DFT-r2SCAN predicts that Y2PtAu3Ga4 [P-4m2] has an absorption cross section per particle volume (C_abs/V) for a small sphere immersed in water, 400 to 700 nm of 22 μm²/μm³ and an absorption cross section per particle volume (C_abs/V) for a small sphere immersed in water, 700 to 1350 nm of 5.6 μm²/μm³.

DFT-HSE06 gives Cu2NiO4 [I41/a] a maximum absolute site-projected moment within Ni spheres of 1.73 μB.

r2SCAN+U predicts that Rb2CaNiF6 [Fm-3m] has an avg. spin mag. moment per Ni (own + induced) of 2 μB.

DFT-r2SCAN predicts that Sr2Ca6IrAu [Fm-3m] has a reflectance at 450 nm of 56 %, a reflectance at 550 nm of 47 %, a reflectance at 633 nm of 58 % and a reflectance at 650 nm of 59 %.